Simulation summary

DFT (LDA) gives a B substitutional on O (site 2 of 3) in AlWO4 (space group C2/m) (1 out of 24) a total spin magnetic moment of the cell of 1 μB and a largest atomic spin magnetic moment of 0.618 μB. optPBE-vdW gives Si substituting for S (4-fold site) in Bi2OS2 (space group Cmme) (1 in 12) (remark: doubtful: the moment doesn't fit the electron count, so bands are partly filled on this k-mesh) a total spin magnetic moment of the cell of 1.376 μB and a largest atomic spin magnetic moment of 0.249 μB. DFT-PBEsol gives Pb substituting for Ga in Ga2Se2Te (space group I41md) (1 in 12) a total spin magnetic moment of the cell of 1 μB and a largest atomic spin magnetic moment of 0.186 μB. DFT-PBEsol gives a Fe substitutional on Mg in BiMgBaF (space group P4/nmm) (1 out of 8) a total spin magnetic moment of the cell of 4 μB and a largest atomic spin magnetic moment of 3.119 μB. DFT (r2SCAN) predicts that a neutral O vacancy (next to 2 Sc and 1 Ta) in ScAlTa2O8 (space group P2/m) (24-atom cell) (remark: doubtful) has a total spin magnetic moment of the cell of 0.500 μB and a largest atomic spin magnetic moment of 0.193 μB. DFT (LDA) predicts that a neutral Cu monovacancy in haydeeite (MgH6Cu3O6Cl2) (36-atom simulation cell) (remark: doubtful) has a total spin magnetic moment of the cell of 0.000 μB and a largest atomic spin magnetic moment of 0.000 μB. DFT-PBEsol predicts that a Fe substitutional on Ag in chalcopyrite silver aluminium telluride (1 out of 8) has a total spin magnetic moment of the cell of 3 μB and a largest atomic spin magnetic moment of 2.669 μB. r2SCAN+D3(BJ) predicts that Si substituting for B (5-fold site) in CsB3H8 (space group Cmcm) (1 in 18) has a total spin magnetic moment of the cell of 1 μB and a largest atomic spin magnetic moment of 0.061 μB. DFT (r2SCAN) predicts that a Fe substitutional on Sc in Sc4C3 (space group I-43d) (1 out of 16) has a total spin magnetic moment of the cell of 3.074 μB and a largest atomic spin magnetic moment of 2.251 μB. DFT (r2SCAN) predicts that a neutral B monovacancy in ZnSrB2O5 (space group C2) (27-atom simulation cell) has a total spin magnetic moment of the cell of 1 μB and a largest atomic spin magnetic moment of 0.490 μB. DFT (r2SCAN) gives a Ta substitutional on La in FeLa2LiO6 (space group R-3) (1 out of 8) (remark: not the ground state) a total spin magnetic moment of the cell of 10 μB and a largest atomic spin magnetic moment of 2.133 μB. OFR2 predicts that Sb substituting for S (site 2 of 3) in Zn6S3Se2Te (space group Cm) (1 in 9) (remark: doubtful: the moment doesn't fit the electron count, so bands are partly filled on this k-mesh) has a total spin magnetic moment of the cell of 0.867 μB and a largest atomic spin magnetic moment of 0.192 μB. DFT (r2SCAN) gives a Ru substitutional on Pt in pyrite-type platinum pernitride (1 out of 8) (remark: doubtful: the moment doesn't fit the electron count, so bands are partly filled on this k-mesh) a total spin magnetic moment of the cell of 1.611 μB and a largest atomic spin magnetic moment of 0.971 μB. HSE12 predicts that Cd substituting for Li in K5LiSb2 (space group R-3m) (1 in 4) (remark: doubtful) has a total spin magnetic moment of the cell of 1 μB. HISS gives the neutral Y self-interstitial in BaY2O4 (barium yttrium oxide) (space group Fd-3m) (28-atom simulation cell) (remark: doubtful) a total spin magnetic moment of the cell of 0.500 μB and a largest atomic spin magnetic moment of 0.037 μB. hybrid DFT (HSE06) gives a neutral Zr vacancy in SnZrCl6 (space group R-3) (32-atom cell) (remark: doubtful) a total spin magnetic moment of the cell of 2 μB. vdW-DF2 predicts that a P substitutional on O (site 1 of 3) in alpha-lanthanum metaborate (1 out of 36) has a total spin magnetic moment of the cell of 1 μB and a largest atomic spin magnetic moment of 0.779 μB. DFT-PBEsol predicts that a neutral O monovacancy (5-fold site) in GdAlO3 (gadolinium aluminate) (space group Imma) (40-atom simulation cell) has a total spin magnetic moment of the cell of 56 μB and a largest atomic spin magnetic moment of 6.887 μB. DFT (LDA) gives a neutral Cl monovacancy (site 1 of 2) in LuNa3Cl6 (space group R3) (30-atom simulation cell) a total spin magnetic moment of the cell of 1 μB and a largest atomic spin magnetic moment of 0.165 μB. DFT (r2SCAN) gives neutral Cu on the Fe site in FeCu2SiSe4 (space group Fmm2) (32-atom simulation cell) (remark: doubtful: the moment doesn't fit the electron count, so bands are partly filled on this k-mesh) a total spin magnetic moment of the cell of 3.296 μB and a largest atomic spin magnetic moment of 3.371 μB. DFT (r2SCAN) gives a Pd substitutional on Cu in hexagonal β-CuCNS (1 out of 8) (remark: doubtful: the moment doesn't fit the electron count, so bands are partly filled on this k-mesh) a total spin magnetic moment of the cell of 0.500 μB and a largest atomic spin magnetic moment of 0.193 μB. DFT (r2SCAN) predicts that Cl substituting for O in NiC4N2H8O4 (space group C2/m) (1 in 8) has a total spin magnetic moment of the cell of 5 μB and a largest atomic spin magnetic moment of 1.674 μB. PBEsol+SOC gives Lu substituting for Ba (site 2 of 2) in Ba4NiSbO8 (space group P2/m) (1 in 8) a total spin magnetic moment of the cell of 2.999 μB, a largest atomic spin magnetic moment of 1.160 μB and a max. abs. orbital moment on a single atom of 0.102 μB. DFT-PBEsol gives the neutral N self-interstitial in c-hafnium(IV) nitride (28-atom simulation cell) a total spin magnetic moment of the cell of 1 μB and a largest atomic spin magnetic moment of 0.208 μB. DFT (LDA) gives a neutral Al vacancy (next to 4 Sb) in Al5AsSb4 (space group I-4) (40-atom cell) (remark: doubtful: the moment doesn't fit the electron count, so bands are partly filled on this k-mesh) a total spin magnetic moment of the cell of 0.634 μB and a largest atomic spin magnetic moment of 0.041 μB. DFT-PBEsol gives a Ni substitutional on Ir (next to 10 Ir and 2 Mn) in Ir8Mn (space group I4/mmm) (1 out of 24) (remark: doubtful) a total spin magnetic moment of the cell of 2.879 μB. DFT (r2SCAN) gives a F substitutional on O in RuScSr2O6 (space group R-3) (1 out of 18) (remark: not the ground state; doubtful: two programs disagree under PBEsol) a total spin magnetic moment of the cell of 8 μB. PBEsol+D3(BJ) predicts that Au substituting for Cd (site 1 of 2) in BeCd3Te4 (space group I-42m) (1 in 15) (remark: doubtful) has a total spin magnetic moment of the cell of 0.016 μB and a largest atomic spin magnetic moment of 0.002 μB. r2SCAN+rVV10 predicts that a Ta substitutional on Zr in ZrW2O8 (zirconium tungstate) (space group Pmn2_1) (1 out of 4) (remark: doubtful: the moment doesn't fit the electron count, so bands are partly filled on this k-mesh) has a total spin magnetic moment of the cell of 0.750 μB and a largest atomic spin magnetic moment of 0.185 μB. HISS gives a neutral Sn monovacancy (next to 4 Si) in Sn3GeSi2 (space group I-4m2) (30-atom simulation cell) (remark: doubtful) a total spin magnetic moment of the cell of 2 μB. r2SCAN+D4 predicts that a C substitutional on N in ordered Ga0.25Al0.75N (space group I-42m) (1 out of 20) has a total spin magnetic moment of the cell of 1 μB and a largest atomic spin magnetic moment of 0.436 μB. r2SCAN+rVV10 predicts that a Zn substitutional on Co in L12-ordered Pt3Co (1 out of 8) (remark: doubtful) has a total spin magnetic moment of the cell of 19.67 μB.